First-principles data

At the PBEsol on HSE06 geometries level, an O vacancy (charge +1; spin moment 1 μB; 1.5 Å into the amorphous HfO2 from the SiO2/HfO2 interface nearest the channel's upper face; nearest its centre are Hf at 2.0 Å, Hf at 2.1 Å and Hf at 2.1 Å) in a stack of HfO2/SiO2 on Si(110) (remark: atoms' shifts narrowly missed their lab check; one small model of the interface) shows a defect-induced Hf 4f core-level binding-energy shift without final-state effects, for an individual atom 2.0 Å from the defect centre of 0.33 eV, an initial-state ΔBE(Hf 4f) due to the defect (single atom, lower ΔBE of 2 site types 2.1 Å from defect center) of 0.11 eV, a change in Hf 4f binding energy on introducing the defect (initial-state model, single atom, higher in value of 2 kinds of site 2.1 Å from the defect centre) of 0.54 eV, a defect-induced O 1s core-level binding-energy shift without final-state effects, for an individual atom 2.3 Å from the defect centre of 0.90 eV, an initial-state ΔBE(O 1s) due to the defect (single atom, lower ΔBE of 2 site types 2.5 Å from defect center) of 0.24 eV and a change in O 1s binding energy on introducing the defect (initial-state model, single atom, higher in value of 2 kinds of site 2.5 Å from the defect centre) of 0.30 eV.

According to PBEsol on HSE06 geometries, an O vacancy with added H (charge +3; 1.0 Å into the amorphous HfO2 from the interface; nearest its centre are H at 0.0 Å, O at 1.0 Å and O at 1.7 Å) in a stack of amorphous HfO2 film on amorphous InGaZn4O7 (remark: atoms' shifts narrowly missed their lab check; one small model of the interface; includes a wider rearrangement of the stack; atoms move off their sites; the passivant doesn't stay bonded at the defect) has a defect-induced Hf 4f core-level binding-energy shift without final-state effects, for an individual atom 3.2 Å from the defect centre of 0.08 eV, a defect-induced O 1s XPS binding energy shift in the initial-state approximation, averaged over the 2 atoms forming the lower-valued of 2 sets located 3.4 Å from the center of the defect of 0.57 eV and a change in O 1s binding energy on introducing the defect (initial-state model, single atom, higher in value of 2 kinds of site 3.4 Å from the defect centre) of 0.86 eV.

At the PBEsol on HSE06 geometries level, an O vacancy with 2 N in place of 2 O beside it (charge +6; 1.3 Å into the amorphous In2O3 from the interface; nearest its centre are O at 2.1 Å, In at 2.3 Å and O at 2.4 Å) in a stack of amorphous HfO2 film on amorphous In2O3 (remark: atoms' shifts narrowly missed their lab check; one small model of the interface; includes a wider rearrangement of the stack; an unsure alignment; atoms move off their sites) shows a defect-induced Hf 4f core-level binding-energy shift without final-state effects, for an individual atom 4.5 Å from the defect centre of 0.30 eV, a defect-induced O 1s core-level binding-energy shift without final-state effects, for an individual atom 4.5 Å from the defect centre of 0.52 eV, a defect-induced O 1s core-level binding-energy shift without final-state effects, for an individual atom 4.7 Å from the defect centre of 4.40 eV, a defect-induced O 1s core-level binding-energy shift without final-state effects, for an individual atom 5.2 Å from the defect centre of 0.17 eV, a defect-induced O 1s core-level binding-energy shift without final-state effects, for an individual atom 5.6 Å from the defect centre of 0.38 eV and a defect-induced In 3d core-level binding-energy shift without final-state effects, for an individual atom 5.6 Å from the defect centre of 1.17 eV.